Computed values

clean W(110) surface, reaction [CH3O3S]* + Mo(CO)6 → [CH3O3S]Mo(CO)5* + CO at a full inhibitor layer of methanesulfonic acid (bound by MeSO3H → CH3SO3* + ½ H2; 6.1 per nm²), less one molecule per cell,, 1.48 nm² surface unit cell | optB88-vdW//r2SCAN+rVV10 (remark: not checked against measurements) | apparent activation energy relative to the separated reactants: 0.83 eV | barrier height measured from the adsorbed state: 1.36 eV | ΔE_rxn (separated reactants → adsorbed products): -0.06 eV | reaction energy from the separated reactants to the separated products: 0.19 eV
amorphous SiO2 with 4.1 OH per nm², reaction O-[C8H11O2Si]* + Hf(NMe2)4 → O-Hf(NMe2)3* + [C8H11O2Si]NMe2 (Hf(NMe2)4 = tetrakis(dimethylamido)hafnium) at a full inhibitor layer of trimethoxy(phenyl)silane (bound by SiPh(OMe)3 + H* → SiC8H11O2* + CH4O; 2.1 per nm²), less one molecule per cell,, 1.45 nm² cell | optB88-vdW//r2SCAN+rVV10 (remark: not checked against measurements; from a constrained structure, not a true saddle; one patch of a glass that a learned potential made; the reference layer relaxed to a lower form; the slab has a lower form) | apparent activation energy relative to the separated reactants: -0.19 eV | barrier height measured from the adsorbed state: 1.16 eV
amorphous Al2O3 with 7.2 OH/nm², reaction O-H* + SiH3(nBu) → O-SiH2(nBu)* + H2 (SiH3(nBu) = butylsilane), 1.11 nm² surface unit cell | HSE06-D3(BJ)//r2SCAN+rVV10 (remark: r2SCAN+rVV10 missed its lab check on barriers; a higher saddle may lie on the way; one patch of a glass that a learned potential made; the slab has a lower form) | apparent activation energy relative to the separated reactants: -0.01 eV
amorphous HfO2 with 6.7 OH/nm², reaction [C3H7O]* + HfCp(NMe2)3 → NMe2* + [C3H7O]Hf(C5H5)(NMe2)2 (HfCp(NMe2)3 = (cyclopentadienyl)tris(dimethylamido)hafnium) at a full inhibitor layer of isopropanol (bound by iPrOH + OH* → C3H7O* + H2O; 5.0 per nm²), 1.19 nm² surface unit cell | ωB97M-V//r2SCAN+rVV10 (remark: not checked against measurements; from a constrained structure, not a true saddle; one patch of a glass that a learned potential made) | apparent activation energy relative to the separated reactants: 3.84 eV | barrier height measured from the adsorbed state: 4.73 eV
clean (100) surface of TiN, reaction TiCl4 → TiCl3* + Cl* at a full inhibitor layer of butanethiol (bound by BuSH → C4H9S* + ½ H2; 5.6 per nm²), 1.78 nm² surface unit cell | rev-vdW-DF2//r2SCAN+rVV10 (remark: not checked against measurements; from a constrained structure, not a true saddle; the inhibitors move aside, over an unknown barrier; the reference layer relaxed to a lower form; the top may be a constrained point on the way into the layer) | apparent activation energy relative to the separated reactants: 2.48 eV | shift of the transition-state energy by the inhibitor, inhibited less uninhibited surface, each at its best site: 5.09 eV
organosilicate glass (SiCOH) with two methyl groups to three Si (modelled as Si27C18O45H54), reaction Si-CH3 + HF → Si-F + CH4 of one molecule with one Si-CH3 bond, at one 1.84 Å bond picked as typical, with the attacked Si bonded to 3 O and 1 C, and the leaving C to 3 H and 1 Si at angles of 110°, 111° and 111° to the bond | r2SCAN on r2SCAN+rVV10 geometries (remark: barely checked against measurements; the glass is a bond-switching model; probably about 0.2 eV too low, to judge by coupled cluster on molecules) | saddle-point energy (isolated molecule + pristine glass taken as zero): 1.54 eV | Ea (from the molecule's lowest state next to the bond): 1.89 eV
amorphous Si3N4 with 4.3 NH2 and 4.3 NH per nm², reaction [CO2]H* + RuO4 → [CO2]ORuO2(OH)* at a full inhibitor layer of HCOOH (bound by HCOOH + NH2* → CHO2* + NH3; 4.3 per nm²), less one molecule per cell,, 1.16 nm² cell | r2SCAN+rVV10 (remark: not checked against measurements; its edge-sharing tetrahedra may be unusually reactive; one patch of a glass that a learned potential made; the slab has a lower form) | apparent activation energy relative to the separated reactants: 0.12 eV | barrier height measured from the adsorbed state: 0.78 eV | ΔE_rxn (separated reactants → adsorbed products): -2.33 eV
hydroxylated m-ZrO2(-111) slab carrying 4.5 bridging OH per nm², reaction MoCl5 → MoCl4* + Cl* at a full inhibitor layer of acetic acid (bound by AcOH + OH* → C2H3O2* + H2O; 4.5 per nm²), 1.33 nm² surface unit cell | r2SCAN+rVV10 (remark: not checked against measurements; a higher saddle may lie on the way; an unconfirmed saddle; other bonds change too) | apparent activation energy relative to the separated reactants: 0.23 eV | barrier height measured from the adsorbed state: 0.93 eV | shift of the transition-state energy by the inhibitor, inhibited less uninhibited surface, each at its best site: 3.16 eV
clean Cu(100) surface, reaction HfCl4 → HfCl3* + Cl* at a full inhibitor layer of (dimethylamino)trimethylsilane (bound by SiMe3(NMe2) → SiC5H14N* + ½ H2; 2.0 per nm²), 1.01 nm² surface unit cell | optB88-vdW//r2SCAN+rVV10 (remark: not checked against measurements; the inhibitors move aside, over an unknown barrier; the top may be a constrained point on the way into the layer) | apparent activation energy relative to the separated reactants: 0.16 eV | shift of the transition-state energy by the inhibitor, inhibited less uninhibited surface, each at its best site: 1.01 eV
clean Ru(0001) surface, reaction Ru(EtCp)(dmpd) → C14H19Ru* + H* (by C-H scission; Ru(EtCp)(dmpd) = (2,4-dimethylpentadienyl)(ethylcyclopentadienyl)ruthenium) at a full inhibitor layer of bis(dimethylamino)dimethylsilane (bound by SiMe2(NMe2)2 → SiC6H17N2* + ½ H2; 1.9 per nm²), 1.57 nm² surface unit cell | optB88-vdW//r2SCAN+rVV10 (remark: not checked against measurements; an unconfirmed saddle; the inhibitors move aside, over an unknown barrier) | apparent activation energy relative to the separated reactants: 0.26 eV | barrier height measured from the adsorbed state: 1.21 eV | shift of the transition-state energy by the inhibitor, inhibited less uninhibited surface, each at its best site: 1.31 eV
clean Mo(110) surface, reaction RuCp2 → C10H9Ru* + H* (by C-H scission; RuCp2 = bis(cyclopentadienyl)ruthenium), 1.12 nm² surface unit cell | optB88-vdW//r2SCAN+rVV10 (remark: r2SCAN+rVV10 missed its lab check on barriers; crowded by its periodic images) | apparent activation energy relative to the separated reactants: -2.75 eV
hydrogenated amorphous silicon carbide (SiC:H) with 42% H (modelled as Si40C44H60), reaction Si-H + HF → Si-F + H2 of one molecule with one Si-H bond, at one 1.49 Å bond picked for a low transition state, with the attacked Si bonded to H at 1.49, C at 1.85, C at 1.93 and C at 1.97 Å, and the leaving H to 1 Si | r2SCAN+rVV10 (remark: barely checked against measurements; the glass is a bond-switching model; probably about 0.2 eV too low, to judge by coupled cluster on molecules) | saddle-point energy (isolated molecule + pristine glass taken as zero): 0.83 eV | Ea (from the molecule's lowest state next to the bond): 1.20 eV